Calculations on antimony substituting for aluminum in ordered In0.75Al0.25As [P-43m] (ordered alloy) with r²SCAN+rVV10 with HSE06 band edges yield a ZPL energy for hole capture by the +1 charge state of 0.59 eV, a relaxation energy for hole capture in charge state +1 of 0.17 eV, an average vibrational quantum for hole capture by a center of charge +1 of 22 meV, a lower bound on the Huang–Rhys factor S for hole capture in charge state +1 of 7.9, a classical barrier for nonradiative hole capture in charge state +1 of 0.25 eV and an emission bandwidth at room temperature for hole capture by a center of charge +1 of 0.23 eV.
Calculations on phosphorus at an interstitial site in β-Si3N4 [P63/m] with HSE (remark: a lower state may be missing; this method missed its lab check on levels) yield a ZPL energy for hole capture by the -1 charge state of 3.06 eV, a relaxation energy for hole capture in charge state -1 of 0.80 eV, an average vibrational quantum for hole capture by a center of charge -1 of 78 meV, a lower bound on the Huang–Rhys factor S for hole capture in charge state -1 of 10.2, a classical barrier for nonradiative hole capture in charge state -1 of 1.61 eV and an E_em (radiative h⁺ capture, initial charge -1) of 2.26 eV.
With DD-RSH-CAM, we obtain for carbon at an interstitial site in zinc-blende GaAs [F-43m] (remark: a lower state may be missing; this method missed its lab check on levels) a ZPL of the conduction-band-to-defect transition (initial charge state +1) of 0.98 eV and a Franck–Condon shift for electron capture at charge +1 of 0.74 eV.
With r²SCAN with HSE06 band edges, we obtain for sodium substituting for boron in cubic BAs (remark: not converged with the cell's size; may be too deep) a ZPL of the conduction-band-to-defect transition (initial charge state +1) of 1.36 eV, a Franck–Condon shift for electron capture at charge +1 of 0.17 eV, a mean phonon energy of the q → q − 1 electron-capture transition with q = +1 of 45 meV, a classical activation energy for non-radiative electron capture by a centre of charge +1 of 2.07 eV and a FWHM at room temperature of the luminescence from electron capture by a centre of charge +1 of 0.25 eV.
Calculations on silicon substituting for scandium in ordered Sc0.125Al0.875N [Cm] (ordered alloy) with DD-RSH-CAM (remark: this method missed its lab check on levels) yield a ZPL energy for hole capture by the 0 charge state of 5.85 eV, a relaxation energy for hole capture in charge state 0 of 1.05 eV, an average vibrational quantum for hole capture by a center of charge 0 of 74 meV, a lower bound on the Huang–Rhys factor S for hole capture in charge state 0 of 14.1, a classical barrier for nonradiative hole capture in charge state 0 of 5.48 eV and an E_em (radiative h⁺ capture, initial charge 0) of 4.80 eV.
With HSE, we obtain for P on Ti's site in tetragonal PbTiO3 [P4mm] (remark: this method missed its lab check on levels) a ZPL energy for hole capture by the 0 charge state of 2.69 eV, a relaxation energy for hole capture in charge state 0 of 1.00 eV, an average vibrational quantum for hole capture by a center of charge 0 of 74 meV, a lower bound on the Huang–Rhys factor S for hole capture in charge state 0 of 13.4, a classical barrier for nonradiative hole capture in charge state 0 of 0.72 eV and an E_em (radiative h⁺ capture, initial charge 0) of 1.69 eV.
Calculations on chromium at an interstitial site in ordered Hf0.5Zr0.5O2 [Cmmm] with DD-RSH-CAM (remark: a lower state may be missing; this method missed its lab check on levels) yield a ZPL energy for hole capture by the +2 charge state of 4.32 eV, a relaxation energy for hole capture in charge state +2 of 1.68 eV, an average vibrational quantum for hole capture by a center of charge +2 of 63 meV, a lower bound on the Huang–Rhys factor S for hole capture in charge state +2 of 26.6, a classical barrier for nonradiative hole capture in charge state +2 of 1.04 eV and an E_em (radiative h⁺ capture, initial charge +2) of 2.64 eV.
With DD-RSH-CAM, we obtain for interstitial F in Si2CN4 [Aea2] (remark: a lower state may be missing; the guest may have taken a host atom's site; this method missed its lab check on levels) a ZPL of the conduction-band-to-defect transition (initial charge state 0) of 4.70 eV, a Franck–Condon shift for electron capture at charge 0 of 1.21 eV, an E_em (radiative e⁻ capture, initial charge 0) of 3.49 eV and a FWHM at room temperature of the luminescence from electron capture by a centre of charge 0 of 0.83 eV.
Calculations on iridium substituting for tantalum in B-Ta2O5 [C2/c] with HSE yield a ZPL of the conduction-band-to-defect transition (initial charge state 0) of 2.52 eV, a Franck–Condon shift for electron capture at charge 0 of 0.96 eV, a mean phonon energy of the q → q − 1 electron-capture transition with q = 0 of 85 meV, a Huang–Rhys factor S (lower bound, electron capture, q = 0) of 11.4, a classical activation energy for non-radiative electron capture by a centre of charge 0 of 0.62 eV and an E_em (radiative e⁻ capture, initial charge 0) of 1.55 eV.
With DD-RSH-CAM, we obtain for iron at an interstitial site in baddeleyite (ZrO2) (remark: a lower state may be missing; this method missed its lab check on levels) a ZPL of the conduction-band-to-defect transition (initial charge state +3) of 4.32 eV, a Franck–Condon shift for electron capture at charge +3 of 1.50 eV, a mean phonon energy of the q → q − 1 electron-capture transition with q = +3 of 83 meV, a Huang–Rhys factor S (lower bound, electron capture, q = +3) of 18.1, a classical activation energy for non-radiative electron capture by a centre of charge +3 of 1.33 eV and an E_em (radiative e⁻ capture, initial charge +3) of 2.82 eV.
Calculations on boron at an interstitial site in w-AlN with DD-RSH-CAM (remark: a lower state may be missing; a charge may not be stable; this method missed its lab check on levels) yield a ZPL of the conduction-band-to-defect transition (initial charge state +2) of 3.28 eV, a Franck–Condon shift for electron capture at charge +2 of 1.42 eV, an E_em (radiative e⁻ capture, initial charge +2) of 1.86 eV and a FWHM at room temperature of the luminescence from electron capture by a centre of charge +2 of 0.80 eV.
With r²SCAN with HSE06 band edges, we obtain for chromium at an interstitial site in monoclinic HfO2 [P21/c] (remark: a lower state may be missing; an unsure finite-size correction) a ZPL of the conduction-band-to-defect transition (initial charge state +3) of 3.52 eV, a Franck–Condon shift for electron capture at charge +3 of 1.40 eV, a mean phonon energy of the q → q − 1 electron-capture transition with q = +3 of 55 meV, a Huang–Rhys factor S (lower bound, electron capture, q = +3) of 25.7, a classical activation energy for non-radiative electron capture by a centre of charge +3 of 0.80 eV and a FWHM at room temperature of the luminescence from electron capture by a centre of charge +3 of 0.74 eV.